| crystal | symmetry | case | theory | remark | N(E) within ~0.4 eV of EF [states/eV per atom] |
|---|---|---|---|---|---|
| Al3Cu2Ru | #123 | neutral Ru vacancy, periodic cell with 24 atoms | PBEsol | doubtful | 0.291 |
| In2Ti5 | #12 | Cd on the In site, 1 of 8 replaced | r2SCAN+D3(BJ)+SOC | - | 1.047 |
| GePRu2Y | #107 | neutral Ge vacancy, periodic cell with 25 atoms | PBEsol | - | 0.596 |
| InLaMgSr | #216 | neutral La vacancy, periodic cell with 32 atoms | HSE06 | - | 0.461 |
| tin monosulfide | #38 | Al on the Sn site (4-fold site), 8.33% Al-doped | LDA | - | 0.162 |
| AgAl7 | #225 | Li on the Ag site, 1 of 4 replaced | WC | - | 0.366 |
| Al3Co2 | #164 | - | PBEsol | - | 0.739 |
| LaSc2Rh9 | C2/m | - | PBEsol | - | 1.031 |